Simulation summary

PBEsol gives K2MoO4(CO2) (space group C2) (window: 700 1400) a Raman shift of the strongest line from 700 to 1400 cm⁻¹ of 890 cm-1, an absolute Raman efficiency of the dominant line in the 700–1400 cm⁻¹ window of 57.0 10⁻⁹ per cm and steradian, a total Raman efficiency S_tot in the 700–1400 cm⁻¹ window without LO lines of 106.2 10⁻⁹ per cm and steradian, an area of the most intense Raman band in the 700–1400 cm⁻¹ range as a percentage of the full-spectrum area of 14 % and a frequency of the highest optical mode at q = 0 neglecting LO–TO splitting of 2355 cm-1. PBEsol gives ZnSeO3 (space group P21/c) (window: 700 1400) a Raman shift of the strongest line from 700 to 1400 cm⁻¹ of 798 cm-1, an absolute Raman efficiency of the dominant line in the 700–1400 cm⁻¹ window of 689.8 10⁻⁹ per cm and steradian, a total Raman efficiency S_tot in the 700–1400 cm⁻¹ window without LO lines of 761.8 10⁻⁹ per cm and steradian, an area of the most intense Raman band in the 700–1400 cm⁻¹ range as a percentage of the full-spectrum area of 44 % and a frequency of the highest optical mode at q = 0 neglecting LO–TO splitting of 807 cm-1.